Formula	Symmetry	Theory	Volume per atom [Å^3/atom]
Li₂SrSnTe₄	I4̄2m, tetragonal	r²SCAN+rVV10	31.6